DFT results

Q: What does r2SCAN give for monoclinic LiCaMoO4Cl (#11)?
A: The E_form is -2.53 eV/atom.

Q: What does r2SCAN+rVV10 give for Sr2ScAlSe5 (Cmc21)?
A: The E_form is -1.92 eV/atom.

Q: What does r2SCAN give for orthorhombic ZrW6Mo5 (#71)?
A: The E_form is 0.03 eV/atom.

Task: estimate the r2SCAN+rVV10 result for C10H20Cl2CuN4O10 (P-1).
Answer: E_form -0.62 eV/atom